Computed values

crystal, symmetry, theory, result
monoclinic NaTaOCl4, C2, r²SCAN+rVV10, layer electron affinity 4.92 eV; layer thickness between outermost nuclei 3.64 Å; layer spacing in the crystal 5.94 Å; shortest contact between layers 3.61 Å
In2SeS2, P-3m1, r²SCAN+rVV10, layer electron affinity 5.85 eV; layer thickness between outermost nuclei 6.18 Å; layer strain when freed -0.2 %; layer spacing in the crystal 9.19 Å; shortest contact between layers 3.76 Å
trigonal CaPdCl6, P-31c, r²SCAN+rVV10, layer electron affinity 6.17 eV; layer thickness between outermost nuclei 2.76 Å; layer strain when freed 0.0 %; layer spacing in the crystal 5.68 Å; shortest contact between layers 3.48 Å
monoclinic IrPSeS3, C2/m, r²SCAN+rVV10, layer electron affinity 4.24 eV; layer thickness between outermost nuclei 3.23 Å; layer spacing in the crystal 5.88 Å; shortest contact between layers 3.63 Å
monoclinic BiGaAl2S6, C2/c, r²SCAN+rVV10, layer electron affinity 3.56 eV; layer thickness between outermost nuclei 3.01 Å; layer spacing in the crystal 5.81 Å; shortest contact between layers 3.39 Å
rhombohedral Ca2SI2, R-3m, r²SCAN+rVV10, layer electron affinity 3.65 eV; layer thickness between outermost nuclei 6.93 Å; layer strain when freed 0.0 %; layer spacing in the crystal 10.40 Å; shortest contact between layers 4.25 Å
monoclinic NpGeBr6, C2/m, r²SCAN+rVV10, layer electron affinity 5.55 eV; layer thickness between outermost nuclei 3.78 Å; layer strain when freed 0.0 %; layer spacing in the crystal 5.79 Å; shortest contact between layers 3.90 Å
rhombohedral Na2ReCl6, R-3, r²SCAN+rVV10, layer electron affinity 4.88 eV; layer thickness between outermost nuclei 2.76 Å; layer strain when freed 0.0 %; layer spacing in the crystal 5.57 Å; shortest contact between layers 3.61 Å
Mn4SiO4(TeO3)Cl2, P21/m, r²SCAN+U+rVV10, layer electron affinity 3.97 eV; layer thickness between outermost nuclei 12.80 Å; layer spacing in the crystal 12.53 Å; shortest contact between layers 2.99 Å
triclinic AgHgI2, P-1, r²SCAN+rVV10, layer electron affinity 4.03 eV; layer thickness between outermost nuclei 5.61 Å; layer spacing in the crystal 7.31 Å; shortest contact between layers 3.95 Å
NbS2I2, C2/m, r²SCAN+rVV10, layer electron affinity 4.03 eV; layer thickness between outermost nuclei 4.07 Å; layer strain when freed 0.0 %; layer spacing in the crystal 6.95 Å; shortest contact between layers 3.96 Å
Cu2WTe4, I-42m, r²SCAN+rVV10, layer electron affinity 3.97 eV; layer thickness between outermost nuclei 3.12 Å; layer strain when freed 0.3 %; layer spacing in the crystal 5.93 Å; shortest contact between layers 4.00 Å
PaIBr, C2/m, r²SCAN+rVV10, layer electron affinity 3.99 eV; layer thickness between outermost nuclei 4.53 Å; layer strain when freed 0.0 %; layer spacing in the crystal 7.75 Å; shortest contact between layers 3.96 Å
rhombohedral Ca2MnI6, R-3, r²SCAN+U+rVV10, layer electron affinity 3.03 eV; layer net moment 5 μB per formula unit; layer thickness between outermost nuclei 3.47 Å; layer strain when freed 0.0 %; layer spacing in the crystal 6.93 Å; shortest contact between layers 4.23 Å
monoclinic VO(PO4), C2/m, r²SCAN+rVV10, layer electron affinity 6.06 eV; layer thickness between outermost nuclei 2.15 Å; layer spacing in the crystal 4.18 Å; shortest contact between layers 2.56 Å
monoclinic IrAsS4, C2/m, r²SCAN+rVV10, layer electron affinity 5.28 eV; layer thickness between outermost nuclei 2.68 Å; layer spacing in the crystal 5.52 Å; shortest contact between layers 3.49 Å